Computed values

## Mn<sub>2</sub>Ga<sub>2</sub>Se<sub>5</sub>, free-standing 2D crystal, two layers, parallel, Se over Ga
DFT-HSE06 results
magnetic moment per atom: 1.11 μ_B/atom

## HfZrZnN [Amm2], 1 + 1 superlattice
DFT-HSE06 results
computed bandgap: 0.00 eV

## tetragonal Fe<sub>2</sub>CoPt [I4/mmm, #139]
DFT-PBEsol results
computed bandgap: 0.00 eV

## Ta3Ti3WIr5 [Cmmm], 2 + 2 superlattice
PBEsol+SOC results
mean density of states in a window of roughly ±0.4 eV centred on E<sub>F</sub>: 0.748 states/eV per atom

## orthorhombic TiNb<sub>2</sub>Mo<sub>3</sub> [Cmmm, #65]
DFT-r2SCAN results
mean density of states in a window of roughly ±0.4 eV centred on E<sub>F</sub>: 1.029 states/eV per atom

## wolframite-type ScNbO<sub>4</sub> [P2/c, #13]
DFT (LDA) results
remark: doubtful: it includes the strain energy of another functional's geometry
formation energy from the elements: -3.62 eV/atom

## cubic V<sub>6</sub>MoFe [Pm-3, #200]
DFT-PBEsol results
V/N: 12.9 Å³/atom

## trigonal HfTiNi<sub>3</sub>CuGa<sub>2</sub> [P3m1, #156], 1 + 1 superlattice
DFT-r2SCAN results
formation energy from the elements: -0.51 eV/atom

## hexagonal Zr<sub>2</sub>PdAuGa<sub>2</sub> [P-6m2, #187], 1 + 1 superlattice
DFT-HSE06 results
K<sub>0</sub>: 135 GPa

## tetragonal Ca<sub>2</sub>LiCdGa<sub>6</sub> [P-4m2, #115], 1 + 1 superlattice
DFT-PBEsol results
mean density of states in a window of roughly ±0.4 eV centred on E<sub>F</sub>: 0.309 states/eV per atom
Hill shear modulus: 32.35 GPa
Hill Young's modulus E<sub>H</sub>: 80.99 GPa
Poisson's ratio (Hill): 0.252
aggregate compressional wave velocity V<sub>P</sub>: 4.328 km/s
polycrystalline transverse sound velocity: 2.493 km/s

## trigonal Bi<sub>2</sub>Se<sub>2</sub>ICl [P3m1, #156], 2 + 2 superlattice
r²SCAN+D3(BJ) results
Hill shear modulus: 12.28 GPa
Hill Young's modulus E<sub>H</sub>: 31.27 GPa
Poisson's ratio (Hill): 0.273

## tetragonal HfFeIr<sub>2</sub>Co<sub>2</sub>Ga<sub>2</sub> [P-4m2, #115]
optB86b-vdW results
mean density of states in a window of roughly ±0.4 eV centred on E<sub>F</sub>: 0.541 states/eV per atom
spin polarization ratio near the Fermi energy: -37.01 %
maximum local spin moment: 2.644 Bohr magnetons

## Cr4Mn6AlIn [P4/mmm], 1 + 1 superlattice
DFT-r2SCAN results
formation energy from the elements: 0.28 eV/atom

## orthorhombic ZrSnO<sub>4</sub> [Cmmm, #65], 1 + 1 superlattice
SCAN results
hole conductivity effective mass (directional harmonic mean): 1.698 m_0

## cubic HfFe<sub>2</sub>Al [Fm-3m, #225]
TASK results
mean density of states in a window of roughly ±0.4 eV centred on E<sub>F</sub>: 0.851 states/eV per atom
spin polarization ratio near the Fermi energy: -47.30 %
maximum local spin moment: 2.476 Bohr magnetons

## Cd3Zn3SeSTe4 [P1], 2 + 2 superlattice
DFT-PBEsol results
V/N: 28.4 Å³/atom

## CaMgSbI, free-standing 2D crystal, two layers, parallel, I over Sb
DFT (LDA) results
ionization potential: 5.52 eV

## AuIn [Pnma]
MACE-MPA-0 (machine-learned potential) results
V/N: 22.1 Å³/atom

## cubic NbCu<sub>2</sub> [Fd-3m, #227]
DFT-PBEsol results
unit-cell parameter a: 6.842 Å
density: 9.126 g/cm³
mean NN distance: 2.558 Å
Cu–neighbour distance averaged over the 6 closest atoms: 2.419 Å

## orthorhombic Sc<sub>2</sub>CoNiZn<sub>2</sub> [Pmma, #51], 2 + 2 superlattice
DFT-r2SCAN results
Ni–neighbour distance averaged over the 12 closest atoms: 2.724 Å

## trigonal K<sub>6</sub>OSe<sub>2</sub> [P-3m1, #164]
DFT-r2SCAN results
electron effective mass: 0.34 m_0

## hexagonal Ti<sub>2</sub>AlO [P6<sub>3</sub>/mmc, #194]
r²SCAN+D3(BJ) results
V/N: 12.6 Å³/atom

## rhombohedral Sc<sub>2</sub>TaNbN<sub>4</sub> [R3m, #160], 1 + 1 superlattice
PET-MAD-S 1.6 (machine-learned potential) results
Hill shear modulus: 185.5 GPa
Hill Young's modulus E<sub>H</sub>: 447.7 GPa
elastic constant C<sub>11</sub>: 506.5 GPa
elastic constant C<sub>12</sub>: 120.4 GPa
elastic constant C<sub>13</sub>: 118.0 GPa
elastic constant C<sub>33</sub>: 568.6 GPa

## tetragonal Gd<sub>2</sub>MoO<sub>2</sub> [I4/mmm, #139]
DFT-HSE06 results
computed bandgap: 0.00 eV

## orthorhombic AgSbTe [Pnma, #62]
DFT-r2SCAN results
computed bandgap: 0.00 eV

## triclinic InHSe [P-1, #2]
r²SCAN+D3(BJ) results
formation energy from the elements: -0.43 eV/atom

## tetragonal Zr<sub>4</sub>FeCo [I422, #97]
MN12-L results
computed bandgap: 0.00 eV

## monoclinic BaSrCu<sub>6</sub>Si<sub>2</sub> [P2<sub>1</sub>/m, #11], 2 + 2 superlattice
SevenNet-0 (machine-learned potential) results
V/N: 18.5 Å³/atom

## tetragonal Fe<sub>6</sub>ScAlN [P4mm, #99], 1 + 1 superlattice
MACE-MPA-0 (machine-learned potential) results
remark: doubtful: it relaxed to a cell whose proportions differ from the given one's by over 8%
formation energy from the elements: -0.19 eV/atom

## monoclinic RhZn<sub>2</sub>Ga [P2<sub>1</sub>/m, #11]
PET-OMAD-S (machine-learned potential) results
formation energy from the elements: -0.39 eV/atom

## MgZnPb2Bi4 [P4/mmm], 2 + 2 superlattice
PET-OMat-S (machine-learned potential) results
V/N: 29.1 Å³/atom

## orthorhombic TiVB<sub>2</sub> [Amm2, #38], 1 + 1 superlattice
r²SCAN-L results
remark: doubtful: it includes the strain energy of another functional's geometry
formation energy from the elements: -0.84 eV/atom